At the r2SCAN+rVV10 level, AgTe3 (Im-3m, cubic) shows an optical transmission window width above the lowest-energy plasmon of 0.00 eV, a width of the spectral range with hyperbolic behavior of 0.00 eV, a CIELAB chroma of 30, a CIE L* of 94, an a* of -9 and a colour coordinate b* of 29. According to r²SCAN, Y5CSe4 (I4/m, tetragonal) has an optical transmission window width above the lowest-energy plasmon of 0.00 eV, a width of the spectral range with hyperbolic behavior of 0.00 eV, a CIELAB chroma of 17, a CIE L* of 45, an a* of 4 and a colour coordinate b* of -17. At the r²SCAN level, SrRhO3 (Pnma, orthorhombic) shows an optical transmission window width above the lowest-energy plasmon of 0.00 eV, a width of the spectral range with hyperbolic behavior of 0.00 eV, a CIELAB chroma of 9, a CIE L* of 71, an a* of 1 and a colour coordinate b* of 9. At the r²SCAN level, Na2PdP (Cmcm, orthorhombic) shows an optical transmission window width above the lowest-energy plasmon of 0.00 eV, a width of the spectral range with hyperbolic behavior of 0.42 eV, a CIELAB chroma of 11, a CIE L* of 60, an a* of 9 and a colour coordinate b* of 5. According to r2SCAN+rVV10, Ba6Bi3O2 (I4/mmm) has an optical transmission window width above the lowest-energy plasmon of 0.83 eV, a width of the spectral range with hyperbolic behavior of 0.00 eV, a CIELAB chroma of 4, a CIE L* of 58, an a* of -1 and a colour coordinate b* of -4. According to r2SCAN+rVV10, SrY2O2 (I4/mmm, tetragonal) has an optical transmission window width above the lowest-energy plasmon of 0.00 eV, a width of the spectral range with hyperbolic behavior of 0.00 eV, a CIELAB chroma of 39, a CIE L* of 73, an a* of -10 and a colour coordinate b* of 38. At the r²SCAN level, NbMoS4 (P-6m2, hexagonal) shows an optical transmission window width above the lowest-energy plasmon of 0.28 eV, a width of the spectral range with hyperbolic behavior of 0.29 eV, a CIELAB chroma of 7, a CIE L* of 67, an a* of -4 and a colour coordinate b* of -6. At the r2SCAN+rVV10 level, La2BiTe (I41/amd) shows an optical transmission window width above the lowest-energy plasmon of 0.19 eV, a width of the spectral range with hyperbolic behavior of 0.00 eV, a CIELAB chroma of 3, a CIE L* of 63, an a* of -1 and a colour coordinate b* of -2. At the r2SCAN+rVV10 level, CsNd3Se4 (P6_3/mmc, hexagonal) shows an optical transmission window width above the lowest-energy plasmon of 0.83 eV, a width of the spectral range with hyperbolic behavior of 0.63 eV, a CIELAB chroma of 30, a CIE L* of 38, an a* of 27 and a colour coordinate b* of -12. At the r2SCAN+rVV10 level, SrNi2Si (P6_3/mmc, hexagonal) shows an optical transmission window width above the lowest-energy plasmon of 0.00 eV, a width of the spectral range with hyperbolic behavior of 0.94 eV, a CIELAB chroma of 2, a CIE L* of 75, an a* of -2 and a colour coordinate b* of 0.0. According to r²SCAN, La2ON (R-3m, rhombohedral) has an optical transmission window width above the lowest-energy plasmon of 0.75 eV, a width of the spectral range with hyperbolic behavior of 0.00 eV, a CIELAB chroma of 72, a CIE L* of 47, an a* of 70 and a colour coordinate b* of 16. According to r²SCAN, Ca2ScO3 (Immm, orthorhombic) has an optical transmission window width above the lowest-energy plasmon of 3.12 eV, a width of the spectral range with hyperbolic behavior of 0.00 eV, a CIELAB chroma of 75, a CIE L* of 67, an a* of 16 and a colour coordinate b* of 73. According to r²SCAN, Sc3GeTe2 (Fddd, orthorhombic) has an optical transmission window width above the lowest-energy plasmon of 0.00 eV, a width of the spectral range with hyperbolic behavior of 0.00 eV, a CIELAB chroma of 3, a CIE L* of 68, an a* of 0.00 and a colour coordinate b* of 3. According to r²SCAN, O3-NaTiO2 (R-3m) has an optical transmission window width above the lowest-energy plasmon of 3.05 eV, a CIELAB chroma of 36, a CIE L* of 32, an a* of 36, a colour coordinate b* of -3 and a smallest eigenvalue of the plasma frequency tensor of 0.03 eV. At the r²SCAN level, Sr2BiO4 (Pbam) shows an optical transmission window width above the lowest-energy plasmon of 1.16 eV, a width of the spectral range with hyperbolic behavior of 0.47 eV, a CIELAB chroma of 6, a CIE L* of 48, an a* of -5 and a colour coordinate b* of -2. At the r²SCAN level, Cs2CuCrS4 (Fddd, orthorhombic) shows an optical transmission window width above the lowest-energy plasmon of 0.28 eV, a width of the spectral range with hyperbolic behavior of 0.29 eV, a CIELAB chroma of 11, a CIE L* of 54, an a* of -6 and a colour coordinate b* of 9.